Calculated properties

Within GW (G0W0 from r²SCAN), TlGa$_{11}$As$_{12}$ (P3m1) (start: r²SCAN) is found to have a theoretical VBM–CBM gap of 0.98 eV. KNaNb$_2$Te$_4$ (P-3m1) was studied in r²SCAN+rVV10, where its mass density equals 5.95 g/cm^3, its energy above the lowest-energy combination of other phases equals 33 meV per atom and its cohesive energy E$_c$ equals 3.96 eV/atom. CdAl$_2$SiAs$_4$ (I-4) was studied in r²SCAN+rVV10, where its theoretical VBM–CBM gap equals 1.28 eV. Within HSE06, CuMgZnAlSe$_4$ (I-4) is found to have a theoretical lowest direct bandgap of 2.53 eV. Within r²SCAN+rVV10, Hf15Ti4C16As4 (P-3m1) is found to have a formation energy from the elements of -1.05 eV/atom. Within r2SCAN, HfTaSiBO8 (I-4m2) is found to have an incompressibility of 270 GPa. PaO(OH)$_3$·2H$_2$O (C2) (spin-unpolarized) was studied in r²SCAN+rVV10, where its cell volume per atom equals 9.8 Å³/atom. Within r2SCAN, Hf$_5$Ir$_2$Cu$_3$AlSn$_4$ (Imm2) is found to have a formation energy from the elements of -0.57 eV/atom. Within r2SCAN, Hf5Ni21Pt5Te10 (I4) is found to have a cell volume per atom of 17.5 Å³/atom. BiIn$_3$O$_6$ (Ia-3) was studied in HSE06, where its theoretical VBM–CBM gap equals 2.61 eV. Within r2SCAN, RuIrSb2Te2 (P21/c) is found to have a modulus of elasticity in shear of 79 GPa and a modulus of elasticity of 193 GPa. Within r2SCAN, Ti$_5$Ge$_4$ (P6$_3$/mcm) is found to have an energy above the lowest-energy combination of other phases of 21 meV per atom and an electronic DOS g(E$_F$) of 0.53 per eV per atom. Within HSE06, Ag$_2$InGaO$_4$ (P-3m1) is found to have a formation energy from the elements of -1.13 eV/atom. The (100) surface of Pt2Ga (Fm-3m) was studied in r2SCAN, where its WF equals 4.95 eV. Within r2SCAN, CoSi$_4$ (R-3m) is found to have a formation energy from the elements of -0.13 eV/atom. Within HSE06, Mg$_7$Zn$_3$Ni$_5$O$_{15}$ (I4mm) is found to have a cell volume per atom of 9.3 Å³/atom. Within r2SCAN, Ga$_{14}$O$_{20}$S (P-1) is found to have a mass density of 5.82 g/cm^3, an energy above the lowest-energy combination of other phases of 30 meV per atom and a cohesive energy E$_c$ of 4.84 eV/atom. Al$_2$N$_3$H$_3$ (Cmc2$_1$) was studied in r2SCAN, where its modulus of elasticity in shear equals 51 GPa and its modulus of elasticity equals 121 GPa. Within HSE06, BaSr2Al2N4 (Pnna) is found to have a theoretical VBM–CBM gap of 2.60 eV. Within a learned potential, on slabs that it relaxed and DFT didn't, Cs$_3$Ga$_{13}$As$_{10}$ (R-3) is found to have a weighted surface energy ⟨γ⟩ from the Wulff construction (slabs optimised with an ML potential, not with DFT) of 0.66 J/m², a percentage area of the dominant form in the equilibrium habit, from slabs optimised with a machine-learned interatomic potential and not DFT of 22 %, a flatness of the Wulff construction from slabs optimized with a machine-learned interatomic potential and not with DFT of 1, an elongation of the equilibrium crystal shape from slabs relaxed with a machine-learned potential rather than DFT of 1.04 and a sphericity of the equilibrium crystal shape from slabs relaxed with a machine-learning potential rather than DFT of 0.96. Ga$_2$GeO$_5$ (P-1) was studied in r2SCAN, where its net magnetic moment μ equals 0.00 μ_B/atom. NaHf$_5$Ti$_2$Si$_7$Te$_7$ (C2/c) was studied in r2SCAN, where its average surface energy of the equilibrium crystal shape equals 0.29 J/m², its largest {hkl} Wulff area fraction equals 79 %, its degree of flatness of the equilibrium particle shape equals 7.27, its elongation of the equilibrium crystal shape equals 1.06, its equilibrium crystal shape (ECS) sphericity Ψ equals 0.52 and its energy of formation of a 5 nm nanocrystal equals -0.666 eV/atom. Within r2SCAN, iridium diboride (Pmmn) is found to have an incompressibility of 290 GPa. Within G0W0 from r²SCAN (with r²SCAN's spin-orbit coupling added), RbSrBi (P4/nmm) is found to have a theoretical G0W0+SOC direct band gap of 1.41 eV and a theoretical G0W0+SOC direct–fundamental gap difference of 0.00 eV.